A (10-10) slab of SrMgGa4 (about 12 Å thick (on the ordered crystal's own axes)) was studied in r2SCAN, where its work function equals 4.25 eV.